Calculated properties

formula, symmetry, system, method, result
Sr8N4O, F-43m, "(001) surface, 10.8 Å film", hybrid DFT (HSE06), calculated band gap 0.00 eV
CsGaSe2, C2/c, "(001) surface, 11.3 Å film", DFT-PBEsol, calculated smallest direct gap 2.279 eV
NiAuIn4, P4/mmm, "(101) surface, 3.7 Å film", AM05, density of states within about 0.2 eV of the Fermi level 0.633 states/eV per atom
TiVZn₄ intermetallic, "P4/mmm, #123", "(1 1 0) surface plane, 3.8 Å thick layer", DFT (r2SCAN), spin polarisation near the Fermi level -36.44 %; largest spin moment on one atom 1.169 μB
cadmium zinc selenide (CdZn₂Se₃), "P2₁/m, #11", "two-dimensional crystal, 1L", rVV10, calculated band gap 1.89 eV
ordered Hg₀.₅Zn₀.₅SnSb₂, "I-4, #82", "Al_Sn (site 2 of 2), substitution level 1/8", r²SCAN+rVV10, calculated gap between filled and empty levels 0.000 eV
Ti₄FeZn intermetallic, "P4/mmm, #123", "neutral V_Fe, cell size N_atoms = 24", DFT (r2SCAN), mean outward shift of the defect site's first shell of neighbours -0.029 Å; largest shift of a host atom 0.063 Å
V₄W₅ intermetallic, "C2/m, #12", "(0 1 0) surface plane, 8.6 Å thick layer", DFT (r2SCAN), density of states within about 0.2 eV of the Fermi level 0.875 states/eV per atom